{"compound": "ordered KSe₀.₅S₀.₅", "space_group": "#186", "system": "under biaxial strain of +1.5% in the (0001) plane", "method": "DFT-r2SCAN", "lattice constant a [Å]": 5.238, "lattice constant c [Å]": 10.99, "density [g/cm³]": 2.406, "mean distance to the nearest neighbour [Å]": 2.795, "shortest distance from S to its first shell of neighbours [Å]": 2.291, "longest distance from S to its first shell of neighbours [Å]": 2.291}
{"compound": "Sr₃PdAs₄", "space_group": "#71", "system": "under biaxial strain of +2.4% in the (001) plane", "method": "DFT-r2SCAN", "lattice constant a [Å]": 4.900, "lattice constant b [Å]": 5.965, "lattice constant c [Å]": 15.36, "density [g/cm³]": 4.948, "mean distance to the nearest neighbour [Å]": 2.782, "shortest distance from Pd to its first shell of neighbours [Å]": 2.520}
{"compound": "NiB", "space_group": "Cmcm", "method": "DFT-r2SCAN", "lattice constant a [Å]": 2.916, "lattice constant b [Å]": 7.309, "lattice constant c [Å]": 2.966, "density [g/cm³]": 7.304, "mean distance to the nearest neighbour [Å]": 1.935, "lab value": "a = 2.93 Å (oC8, on the paper's own axes), density = 7.13 g/cm³ (CrB type)"}
{"compound": "MgHgS2", "space_group": "Pmc21", "method": "DFT-r2SCAN", "lattice constant a [Å]": 4.116, "lattice constant b [Å]": 7.055, "lattice constant c [Å]": 6.687, "density [g/cm³]": 4.943, "mean distance to the nearest neighbour [Å]": 2.479}
{"compound": "MgYZn2In", "space_group": "F222", "method": "DFT-r2SCAN", "lattice constant a [Å]": 6.004, "lattice constant b [Å]": 6.035, "lattice constant c [Å]": 11.48, "density [g/cm³]": 5.730, "mean distance to the nearest neighbour [Å]": 2.674, "mean distance from Y to its 16 nearest neighbours [Å]": 3.402}
{"compound": "Cu₂HgPbS₄", "space_group": "#121", "system": "under biaxial strain of -1% in the (001) plane", "method": "DFT-r2SCAN", "lattice constant a [Å]": 5.571, "lattice constant c [Å]": 11.37, "density [g/cm³]": 6.239, "mean distance to the nearest neighbour [Å]": 2.365, "shortest distance from S to its first shell of neighbours [Å]": 2.292, "longest distance from S to its first shell of neighbours [Å]": 2.602}
{"compound": "InGa4As4Sb", "space_group": "R3m", "method": "DFT-r2SCAN", "lattice constant a [Å]": 4.126, "lattice constant c [Å]": 51.04, "density [g/cm³]": 5.397, "mean distance to the nearest neighbour [Å]": 2.503}
{"compound": "In₆GaP₄As₃", "space_group": "#160", "method": "DFT-r2SCAN", "lattice constant a [Å]": 4.193, "lattice constant c [Å]": 72.00, "density [g/cm³]": 5.031, "mean distance to the nearest neighbour [Å]": 2.544}
{"compound": "Sc2ZrInO", "space_group": "P4/mmm", "method": "DFT-r2SCAN", "lattice constant a [Å]": 4.374, "lattice constant c [Å]": 4.625, "density [g/cm³]": 5.854, "mean distance to the nearest neighbour [Å]": 2.393, "mean distance from O to its 6 nearest neighbours [Å]": 2.229}
{"compound": "Ag2InSnSb2", "space_group": "R3m", "system": "-2.25% uniaxial strain along [0001]", "method": "DFT-r2SCAN", "lattice constant a [Å]": 5.010, "lattice constant c [Å]": 21.17, "density [g/cm³]": 7.498, "mean distance to the nearest neighbour [Å]": 2.823, "shortest distance from Ag to its first shell of neighbours [Å]": 2.810, "longest distance from Ag to its first shell of neighbours [Å]": 3.008}
{"compound": "Na₃Sr₃AsSb₂", "space_group": "#189", "system": "pressure: 4.5 GPa", "method": "DFT-r2SCAN", "lattice constant a [Å]": 7.823, "lattice constant c [Å]": 4.638, "density [g/cm³]": 4.393, "mean distance to the nearest neighbour [Å]": 3.050, "shortest distance from Na to its first shell of neighbours [Å]": 2.948, "longest distance from Na to its first shell of neighbours [Å]": 3.662}
{"compound": "RbLiSnCl6", "space_group": "P312", "system": "at 3 GPa", "method": "DFT-r2SCAN", "lattice constant a [Å]": 6.380, "lattice constant c [Å]": 6.649, "density [g/cm³]": 3.003, "mean distance to the nearest neighbour [Å]": 2.509, "shortest distance from Sn to its first shell of neighbours [Å]": 2.433, "longest distance from Sn to its first shell of neighbours [Å]": 2.433}
{"compound": "MgSe", "space_group": "#136", "method": "DFT-r2SCAN", "lattice constant a [Å]": 7.165, "lattice constant c [Å]": 4.270, "density [g/cm³]": 3.129, "mean distance to the nearest neighbour [Å]": 2.555, "shortest distance from Se to its first shell of neighbours [Å]": 2.555, "longest distance from Se to its first shell of neighbours [Å]": 2.593, "lab value": "MgSe (rock salt, Fm-3m): density = 4.21 g/cm³"}
{"compound": "NaSr₂AcTe₂Se₂", "space_group": "#10", "system": "under uniaxial strain of +1% in the [010] direction", "method": "DFT-r2SCAN", "lattice constant a [Å]": 7.944, "lattice constant b [Å]": 4.600, "lattice constant c [Å]": 7.987, "density [g/cm³]": 5.112, "mean distance to the nearest neighbour [Å]": 3.187, "shortest distance from Se to its first shell of neighbours [Å]": 3.183}
{"compound": "YScIn₂N₄", "space_group": "#10", "system": "under biaxial strain of -1.2% in the (001) plane", "method": "DFT-r2SCAN", "lattice constant a [Å]": 5.580, "lattice constant b [Å]": 3.306, "lattice constant c [Å]": 5.813, "density [g/cm³]": 6.894, "mean distance to the nearest neighbour [Å]": 2.307, "shortest distance from N to its first shell of neighbours [Å]": 2.283}
{"compound": "GaAl₃As₃Sb", "space_group": "#8", "method": "DFT-HSE06", "lattice constant a [Å]": 13.60, "lattice constant b [Å]": 4.101, "lattice constant c [Å]": 7.105, "density [g/cm³]": 4.232, "mean distance to the nearest neighbour [Å]": 2.481, "β of the conventional cell [°]": 100.1}